Computed values

Q: What does PW91 give for a free-standing 2D crystal of YCl₃?
A: The ionization potential (IP) is 8.4 eV.

Q: What does HSE06@PBE give for a free-standing 2D crystal of ordered InTe₀.₂₅Se₀.₂₅S₀.₅ (uniaxial strain of -1% in the sheet plane, transverse to the shortest primitive vector) (remark: doubtful)?
A: The ionization potential (IP) is 6.3 eV.

Task: estimate the GGA-PBE result for a free-standing 2D crystal of SnSSe (remark: doubtful).
Answer: ionization potential (IP) 6.6 eV

Task: estimate the HSE06@PBE result for a sheet of WMoSe4.
Answer: ionization potential (IP) 5.3 eV